InGaZnO4 in a low-density amorphous state at 5.24 g/cm³, In atom (with a share of the trapped electrons; neighbours O at 2.07, 2.22 and 2.26 Å; nearest metal In at 2.81 Å; 4.02 Å from the defect) at an O vacancy holding one H (charge -1; as H on metal; the missing O was bonded to 2 Ga and 1 Zn; nearest metals Ga at 1.8 Å, Zn at 2.0 Å, Ga at 2.8 Å, Zn at 3.1 Å and Zn at 3.6 Å) by HSE06 on r2SCAN geometries (remark: such values missed their lab check, which had only other elements; a learned potential made the glass; it may ionize in a larger cell; metals trap two of the electrons, and in HSE06 such forms are almost never as stable as charge +1) → nuclear quadrupole interaction constant C_Q(¹¹⁵In) -364 MHz, asymmetry ηQ of the quadrupole coupling tensor 0.29
In-Ga-Zn oxide (amorphous, 3:1:2 metal atomic ratio), In atom (bonded to 5 O and 1 H; to 6 O without the defect; 2.24 Å from the defect) at interstitial H (charge -1; as H on metal; nearest metals Ga at 1.6 Å, In at 2.2 Å, Zn at 3.2 Å, Zn at 3.3 Å and Zn at 3.3 Å) by LAK on r2SCAN geometries (remark: such values missed their lab check, which had only other elements; a learned potential made the glass; usually not the lowest form at this charge) → nuclear quadrupole interaction constant C_Q(¹¹⁵In) -235 MHz